{"compound": "SrMgGe", "space_group": "Pnma", "method": "PBE", "volume [Å³/atom]": 26}
{"compound": "SrCaSi", "space_group": "#62", "method": "diffusion Monte Carlo on cohesion (with LDA's fixed nodes)", "cohesive energy by diffusion Monte Carlo [eV per atom]": 3.21}